Simulation summary

According to r2SCAN+rVV10, CoKS2 (I-4m2) has a mean atomic volume of 21.2 Å³/atom. At the r2SCAN level, Mg2TeI2 (Ibam) shows a density ρ of 3.87 g/cc and an atomisation energy per atom of 2.72 eV per atom.